scheelite-type yttrium orthovanadate (space group I41/a), (101) surface, t_film = 13.7 Å
functional: AM05
ionization potential: 5.75 eV